monoclinic magnesium scandium telluride (Mg2Sc2Te5) (Cm) was studied in r2SCAN+rVV10, where its volume equals 29.2 A^3/atom.

tetragonal Ti4O3N2 (P4/mmm) was studied in DFT (r2SCAN), where its total magnetic moment per atom equals 0.00 Bohr magnetons per atom.